Simulation summary

| compound | system | method | remark | quadrupolar coupling constant χ of oxygen-17 [MHz] |
|---|---|---|---|---|
| monoclinic hafnium oxide | complex of S on the O site and S on the O site, charge +1, spin 1/2, on the O site with 3 Hf at a mean 2.08 Å and the O site with 3 Hf at a mean 2.08 Å, about C1 symmetry, nucleus: O with 4 Hf at 2.17 to 2.24 Å, 2.78 Å from the atom with the most spin | r2SCAN on HSE06 geometries | this charge is never the stable one; the sign means little, as η is near 1 | -0.77 |